Calculated properties

Task: estimate the LDA result for the CuCaAs (110) surface (No. 109) (5.8 Å slab).
Answer: ionization energy 4.0 eV